Computed values

CuGaW2O8 (space group C2/c), -1% biaxial strain in the (100) plane | DFT-PBEsol (remark: doubtful) | electron effective mass: 1.84 electron masses
tetragonal GeS4Sn (space group No. 82), uniaxial [100] strain of +0.8% | DFT-PBE | electron effective mass: 0.38 electron masses
tetragonal InN2Sc (space group No. 123) | DFT-PBEsol | electron effective mass: 0.12 electron masses
trigonal AlGaInP3 (space group No. 156), under biaxial strain of +2% in the (0001) plane | DFT-PBE | electron effective mass: 0.13 electron masses
monoclinic GeO8Si3 (space group No. 5) | DFT-PBEsol | electron effective mass: 0.59 electron masses
Al3InN4 (space group I4/mmm), -1.2% uniaxial strain along [001] | DFT (LDA) | electron effective mass: 0.35 electron masses
Al4Ga3As7 (space group R3m) | DFT-r2SCAN | electron effective mass: 0.09 electron masses
monoclinic Ga2In3N6Sc (space group No. 8), lattice parameters set to ScIn3Al2N6 values | DFT-PBEsol | electron effective mass: 0.14 electron masses
cubic O3Sb2, under biaxial strain of +1% in the (001) plane | r2SCAN+D4 | electron effective mass: 0.58 electron masses
β-tridymite SiO2 (space group P63/mmc), +3% shear strain between [1-100] and [11-20] | revPBE+D3(BJ) | electron effective mass: 3.62 electron masses; vs measured: SiO2 (amorphous): electron mass = 0.5 m_e (film, tunnelling effective mass, thermally grown thin oxide, Fowler-Nordheim tunnelling)
rhombohedral AlLu2O6Sc (space group No. 146) | DFT-PBE | electron effective mass: 0.66 electron masses
cubic BaBiNaO6Zr (space group No. 216), under biaxial strain of +0.5% in the (001) plane | DFT-PBEsol (remark: doubtful) | electron effective mass: 0.34 electron masses
monoclinic O6Si2Ti (space group No. 5), under biaxial strain of -1% in the (100) plane | DFT-PBEsol (remark: doubtful) | electron effective mass: 6.43 electron masses
Ge2Sc2Se2Te3 (space group Cm) | DFT-PBEsol | electron effective mass: 0.61 electron masses
trigonal Al2AsP (space group No. 156), sheared by +3.6% between the [0001] and [1-100] axes | GLLB-SC (remark: doubtful) | electron effective mass: 0.37 electron masses
orthorhombic B4N3P (space group No. 44) | PBE+D3(BJ) | electron effective mass: 0.34 electron masses
trigonal CdMgO3Zn (space group No. 156) | DFT-r2SCAN | electron effective mass: 0.24 electron masses
monoclinic BIn3N6Sc2 (space group No. 8) | DFT-PBE | electron effective mass: 0.21 electron masses
tetragonal Ge5Si4Sn (space group No. 119), uniaxial [001] strain of +2% | DFT-PBEsol (remark: doubtful: the gap is so narrow that the bands may be inverted) | electron effective mass: 0.26 electron masses
triclinic B2O5Pb2 (space group No. 2) | mBJ | electron effective mass: 0.82 electron masses
monoclinic BaO3P (space group No. 14), uniaxial [100] strain of +3% | DFT-PBE | electron effective mass: 1.36 electron masses
Cd2Zn2S3Se (space group P3m1) | GLLB-SC | electron effective mass: 0.16 electron masses
rhombohedral InLaSeTe (space group No. 160) | DFT-PBE | electron effective mass: 0.79 electron masses
defect chalcopyrite Al2Se4Zn | DFT-PBE | electron effective mass: 0.18 electron masses
Al2InGaO6 (space group R3) | AM05 | electron effective mass: 0.29 electron masses
monoclinic Cu7InO4 (space group No. 10), under biaxial strain of -1.5% in the (100) plane | DFT-PBE | electron effective mass: 0.23 electron masses
monoclinic HfO8SiTi2 (space group No. 12), under biaxial strain of -2% in the (001) plane | DFT-PBE | electron effective mass: 1.07 electron masses
monoclinic O9Pb3SnTi2 (space group No. 6), under biaxial strain of +1% in the (001) plane | PBE+U (remark: doubtful) | electron effective mass: 0.87 electron masses
orthorhombic As2B3Sb (space group No. 44) | WC | electron effective mass: 0.28 electron masses
rock-salt AgCl (space group Fm-3m), +0.8% biaxial strain in the (111) plane | DFT-PBEsol | electron effective mass: 0.26 electron masses; vs measured: unstrained AgCl (Fm-3m): electron mass = 0.431 m_e (polaron mass, low temperature, cyclotron resonance)
KNaH2Se2 (space group Pm) | DFT-PBE | electron effective mass: 0.32 electron masses
tetragonal S4TeZn5 (space group No. 119) | DFT-PBEsol | electron effective mass: 0.14 electron masses